Task: estimate the PBEsol result for rutile TiO2 with 2 Ga for Ti and 1 O vacancy in 8 formula units (lowest arrangement found, (110) film clamped to the lattice of RuO2, space group P1, the ideal rutile cell's axes a ≤ b, single domain at 0 K and fixed strain) (remark: the same calculation in r2SCAN+rVV10 missed its lab check; for one orientation of the dopants; the cell is polar, so this may be a frozen ferroelectric's response; undoped rutile TiO2 comes out much too soft).
Answer: mean static permittivity 73.3, static permittivity normal to the film 81.5, static permittivity along a 60.9, static permittivity along b 84.3 and static permittivity along c 74.8

Task: estimate the BEEF-vdW on rescaled rev-vdW-DF2 geometries result for Ga substituting for one Ir atom at a depth of 0.6 Å in Si-terminated IrSi(011) (axes b < a < c, Ga relaxes off the site) (remark: the same calculation in rev-vdW-DF2 missed its lab check on pure metals).
Answer: substitution energy (Ga taken from gaseous GaH3 minus 3/2 H2, Ir returned to solid Ir) -0.79 eV

Task: estimate the r2SCAN result for hydrogen interstitial (H_i) in amorphous In-Ga oxide with In:Ga = 3:1 (charge +1, as a hydroxyl whose O is bonded to In at 2.08 Å, In at 2.19 Å, with the next O 2.4 Å from H) (remark: a learned potential made the glass; this method's wavenumbers just missed their lab check).
Answer: harmonic O-H stretch wavenumber 3669 cm-1, O-H bond length 0.970 Å and Bader charge of H 0.58 e

Q: What does BEEF-vdW + harmonic transition-state theory on rescaled rev-vdW-DF2 geometries and vibrations give for outward diffusion of N at the Ru(0001) surface (the most weakly bound atom of an adsorbed layer of 5.2 N atoms/nm² (3 per cell), with the others left on the surface, from its most stable site 2.15 to 4.3 Å deep to that up to 2.15 Å deep) (remark: not checked against measurements)?
A: The log10 of the rate constant in s⁻¹ (200 °C) is -0.4, the log10 of the rate constant in s⁻¹ (300 °C) is 1.9 and the log10 of the rate constant in s⁻¹ (400 °C) is 3.5.

Q: What does ωB97M-V//ωB97X-D3(BJ) give for Br⁻ production by DEA to gas-phase CHF2Br with CHF2 as the neutral fragment (remark: not checked against measurements)?
A: The thermochemical threshold energy at 0 K is -0.31 eV.

Task: estimate the optB88-vdW//rev-vdW-DF2 result for SiF adsorbed on NiSi(111) exposing both Ni and Si atoms (remark: the same calculation in rev-vdW-DF2 missed its lab check).
Answer: formation energy (against HF(g), SiH4(g) and H2(g)) -1.97 eV

Q: What does RPBE + a Boltzmann size-effect model give for CaRh2Ge2 [I4/mmm] (averaged over orientations, single crystal with fully diffuse surfaces) (remark: not checked against measurements; its bulk resistivity comes from a calculation that missed its lab check)?
A: The thin-film resistivity at 295 K (5 nm thick) is 34.0 μΩ cm, the thin-film resistivity at 295 K (10 nm thick) is 25.2 μΩ cm, the thin-film resistivity at 295 K (20 nm thick) is 20.4 μΩ cm and the thin-film resistivity at 295 K (50 nm thick) is 17.5 μΩ cm.

Q: What does r2SCAN give for migration of the Ru_Au–Va_Au pair in fcc Au (path: the lowest for long-range travel) (remark: a rival form or path lies close; the same calculation in PBEsol missed its lab check)?
A: The lowest principal value of the saddle's elastic dipole less the ground state's orientation average (positive if it expands the crystal) is 1.9 eV, the middle principal value of the saddle's elastic dipole less the ground state's orientation average (positive if it expands the crystal) is 2.1 eV and the highest principal value of the saddle's elastic dipole less the ground state's orientation average (positive if it expands the crystal) is 8.0 eV.